{"compound": "CaScIn", "space_group": "#194", "method": "DFT (r2SCAN)", "formation energy [eV per atom]": -0.42}
{"compound": "Ca2AlPN4", "space_group": "#11", "method": "hybrid DFT (HSE06)", "formation energy [eV per atom]": -1.18}
{"compound": "HfNi2Si3", "space_group": "I4/mmm", "system": "(112) surface, no spin", "method": "DFT (r2SCAN)", "work function [eV]": 4.38}
{"compound": "MnAs2O6", "space_group": "P-31m", "system": "temperature: 300", "method": "Boltzmann equation in PET-OMat, on a structure that the potential relaxed and DFT didn't", "remark": "without scattering by spins", "lattice thermal conductivity along b at 300 K by the Boltzmann equation in a learned potential [W/(m K)]": 13.29, "lattice thermal conductivity along c at 300 K by the Boltzmann equation in a learned potential [W/(m K)]": 5.45}
{"compound": "VFe2AlB4", "space_group": "Pmmm", "method": "DFT (r2SCAN)", "density [g/cm³]": 5.63, "energy above competing phases [meV/atom]": 3, "cohesive energy [eV/atom]": 5.78, "states at Fermi level [per eV per atom]": 0.21}
{"compound": "CuZn2GaTe4", "space_group": "#121", "method": "HSE06 with independent particles", "electronic permittivity by independent particles on HSE06's bands": 7.90, "absorption coefficient at 248 nm on HSE06's bands [per μm]": 98.87}
{"compound": "LuAlO3", "space_group": "Pnma", "method": "Boltzmann equation in r2SCAN", "share of the lattice thermal conductivity that is tunnelling between modes at 300 K by the Boltzmann equation in r2SCAN [%]": 5.00, "ratio of the best direction's lattice thermal conductivity to the worst's at 300 K by the Boltzmann equation in r2SCAN": 1.11, "lattice thermal conductivity in its worst direction at 300 K by the Boltzmann equation in r2SCAN [W/(m K)]": 10.37, "mean width of the phonons, as a share of their frequency, at 300 K by the Boltzmann equation in r2SCAN [%]": 1.40, "mean lattice thermal conductivity in r2SCAN at 300 K [W/(m K)]": 11.1, "expt.": "thermal conductivity 11 W/(m K) (perovskite, 298 K, undoped, average of literature values)"}
{"compound": "NaSc2S3", "space_group": "C2/m", "system": "spin-orbit: if heavy", "method": "linear response in r2SCAN", "electron-phonon coupling λ": 0.34}